DFT results

Calculations on Cs substituting for Ba in BaAgBi in P63/mmc (1 in 8) with r²SCAN yield a substitution energy of 1.9 eV.

With r2SCAN+D3(BJ)-ATM, we obtain for an isolated sheet of Mo1 Se4 Ti1 in Cm (4 layers) a density of states within about 0.2 eV of the Fermi level of 0.532 states/eV per atom.

With SOGGA11, we obtain for the neutral H interstitial in Ag1 Au6 Sn1 in P6̄m2 (24-atom cell, from the pure elements) (remark: doubtful: it includes the strain energy of another functional's geometry) a formation energy of 1.1 eV.

With MACE-MPA-0 (machine-learned potential), we obtain for Ir5 Y1 in P6/mmm a volume of 18 Å³ per atom.

With HSE, we obtain for LaIr2 in Fd-3m a density of states within about 0.4 eV of the Fermi level of 0.459 states/eV per atom.

Calculations on La1 Rh1 Sb2 in C2/m with TM yield a density of states within about 0.4 eV of the Fermi level of 0.744 states/eV per atom.

With HSE06+D3, we obtain for an isolated sheet of Mo1 S1 Te1 in Pmmn (2 layers) a theoretical band gap of 1.5 eV.

With SevenNet-l3i5 (machine-learned potential), we obtain for Fe3Co2Ni3 in P4mm (remark: without LO-TO splitting) a highest zone-center phonon of 347 cm⁻¹.

Calculations on As substituting for Sb (next to 3 Al and 1 Ga) in Ga5Al3Sb8 in Cmm2 (1 in 16) with HSE yield a theoretical widest gap near the Fermi level of 1.028 eV and a theoretical gap between filled and empty levels of 1.028 eV.

Calculations on Co4 Fe2 Ni1 Ru3 in Pm with GGA-PBEsol yield a formation energy of 0.2 eV per atom.

Calculations on the (010) surface plane of B2 C1 Y1 in Pbam (10.2 Å film) with MS-PBEl yield a density of states within about 0.2 eV of the Fermi level of 0.250 states/eV per atom.

Calculations on the (101) surface plane of Mo5 Nb4 Ti1 in P4/mmm (12.5 Å film) with r2SCAN+SOC yield a work function of 3.8 eV.

With r2SCAN+D3(BJ)-ATM, we obtain for the (100) surface plane of Ac1 B1 Li2 S4 in I4̄2m (6.3 Å film) a theoretical smallest direct gap of 2.352 eV.

Calculations on the (010) surface plane of Hf1 Si1 Ti1 in Pnma (9.1 Å film) with HSE yield a work function of 3.7 eV.

Calculations on Al substituting for Cd in Cs2Cd2AsBi in P4mm (1 in 8) with GGA-PBEsol yield a substitution energy of 0.2 eV.

Calculations on a neutral Ga vacancy (site 5 of 7) in As4 Ga7 N1 P2 in P1 (28-atom cell, from the pure elements) with GGA-PBEsol yield a formation energy of 3.7 eV.

With MS2, we obtain for Nb2Mo2O11 in R-3m (remark: doubtful) a hole mass (harmonic mean over directions) of 2.205 m_e.

With r²SCAN, we obtain for Te-site Se (site 1 of 2) in Ag1 O8 Te2 Y1 in I4̄ (1 in 8) a substitution energy of 0.9 eV.

Calculations on the (110) surface plane of Ag1 Ru1 Sc1 Zr1 in P4mm (4.5 Å film) with vdW-DF3-opt1 yield a work function of 3.8 eV.

Calculations on Zr2Co2Au in P4/mbm with SevenNet-l3i5 (machine-learned potential) yield a lowest optical phonon at the zone centre (negative if imaginary) of 53.51 cm⁻¹.

With rev-vdW-DF2, we obtain for Nb-site Ta in Ir2 Mg1 Nb2 in P4/mbm (1 in 12) a density of states within about 0.4 eV of the Fermi level of 0.622 states/eV per atom.

With r2SCAN+SOC, we obtain for Al1 Au1 S2 in C2/c a volume of 19 Å³ per atom.

With PET-OMat-S (machine-learned potential), we obtain for Al10 Nb1 Pt4 Ta1 in Cmmm a shear modulus (Hill average) of 52.16 GPa, a Young's modulus (Hill average) of 138.8 GPa, a highest zone-centre vibration of the computed cell of 391.2 cm⁻¹, a Poisson's ratio (Hill average) of 0.331, a longitudinal speed of sound in a polycrystal of 4.825 km/s and a transverse speed of sound in a polycrystal of 2.427 km/s.

With SG4, we obtain for the (101̄0) surface plane of Ga4 Ge2 In3 in P6̄2m (18.8 Å film) a density of states within about 0.2 eV of the Fermi level of 0.425 states/eV per atom.

Calculations on C16 Ge2 K6 N18 Pt3 in C2/m (middle pair) with r²SCAN yield an interaction energy of the pair (negative for attraction) of -2.919 eV.

With WC, we obtain for the (112̄0) surface plane of Mg1 P2 Zn2 in P3̄m1 (3.9 Å film) (remark: doubtful: it includes the strain energy of another functional's geometry) a surface energy of 0.8 J/m².

With SOGGA, we obtain for the (10-10) surface of U4ReOsAl6 in P-3m1 (13.6 Å film) a work function of 3.7 eV.

Calculations on a neutral Ag vacancy in Ag1 Ir1 Mo5 Ti1 in Pmm2 (32-atom cell) with GGA-PBEsol yield a density of states within about 0.4 eV of the Fermi level of 0.984 states/eV per atom.

Calculations on Sb substituting for As in Sc3AsS2 in P-3m1 (1 in 4) with HSE yield a density of states within about 0.4 eV of the Fermi level of 0.357 states/eV per atom.

Calculations on S1 Sc4 in R3̄m with HSE yield a density of states within about 0.4 eV of the Fermi level of 0.962 states/eV per atom.

Calculations on Co6 Ta1 Ti1 in Cmmm with PET-OMat-S (machine-learned potential) yield an energy of mixing from TiCo3 and TaCo3 in the I4/mmm structure of 2.590 meV/atom.

Calculations on a neutral Te-on-I antisite in Bi1 I1 O3 Te1 in P2₁/c (24-atom cell) with HSE06+D3 yield a mean outward shift of the defect site's first shell of neighbours of -0.065 Å and a largest shift of a host atom of 0.152 Å.